First-principles data

crystal; space group; functional; speed of sound (shear waves, polycrystal) [km s⁻¹]; Debye temperature from elastic constants [K]
Mg2Sc3AlO8; R-3m; PET-MAD-S 1.6 (machine-learned potential); 4.883; 721.1